DFT results

O(2×2)/Ru(0001) surface with hcp-site O at 1/4 ML coverage, Br atom (in Br2Si; bonded to Si) of reacted SiBr4 (split into Br2Si (on O and Ru) and 2 × Br (on Ru)), coverage 0.99 per nm²; RPBE ΔSCF on r²SCAN+rVV10 geometries (remark: its lab check passed, but had no case like this; other products may be lower); Br 3d5/2 binding energy (referenced to the Fermi level, calibrated to one measured line): 68.84 eV